Simulation summary

## hydroxyl-terminated α-Al$_{2}$O$_{3}$(0001) at a bridging OH coverage of 15.3 nm⁻², I atom (bonded to Zr; accepting 2 H bonds from O; one of 4 alike) of intact adsorbed ZrI4, coverage = 0.73/nm2
r2SCAN on r2SCAN+rVV10 geometries results
net Bader charge of the iodine atom in the ground state: -0.57 e
final-state Bader charge of I, including the core-hole charge: 0.07 e
adsorbate Bader electron gain in the core-hole state (overstates charge transfer): 0.17
CLS_max − CLS_min for I 3d5/2 over like atoms (initial state): 0.17 eV

## bare Ru(0001), I atom (bonded to Hf, and to 2 Ru of the surface; one of 2 alike) of intact adsorbed HfI4, coverage 0.99 per nm²
r2SCAN on r2SCAN+rVV10 geometries results
remark: partly dissociated, with a bond stretched by over 18%
net Bader charge of the iodine atom in the ground state: -0.38 e
final-state Bader charge of I, including the core-hole charge: -0.04 e
adsorbate Bader electron gain in the core-hole state (overstates charge transfer): 0.79